Computed values

6-cation-layer free-standing (100) slab of C2/m θ-Al2O3, orientation referred to a 11.8 Å × 2.9 Å × 5.6 Å cell, 2×1 periodic cell, after adsorption of 1 NH3 per 33 Å² on each face by one-shot HSE06 on r²SCAN+rVV10 orbitals and geometries (remark: not checked against measurements; sensitive to the arrangement of H; the k-mesh can miss a band edge) => IP (average of both sides) 5.28 eV
c-boron nitride, As substitutional on B, q = +2 by DFT (r2SCAN) => off-center displacement of As 0.00 Å
amorphous InGaZnO4 of low density (4.75 g/cm³), In atom (with a share of the trapped electrons; neighbours O at 2.10, 2.14, 2.33 and 2.48 Å; nearest metal Zn at 2.66 Å; 2.98 Å from the defect) at interstitial H (charge -1; as a hydroxyl; nearest metals Zn at 2.5 Å, In at 2.6 Å, Zn at 2.6 Å, In at 3.0 Å and Zn at 3.0 Å) by HSE06 on r²SCAN geometries (remark: such values missed their lab check, which had only other elements; a learned potential made the glass; it may ionize in a larger cell; metals trap two of the electrons, and in HSE06 such forms are almost never as stable as charge +1) => ¹¹⁵In C_Q -351 MHz, asymmetry ηQ of the quadrupole coupling tensor 0.57
gas-phase ion-pair formation e⁻ + SiH2(SMe2) → SiH2⁻ + Me2S⁺ + e⁻ by CCSD(T)//ωB97X-D3(BJ) (remark: not checked against measurements) => reaction threshold energy from thermochemistry at 0 K 8.66 eV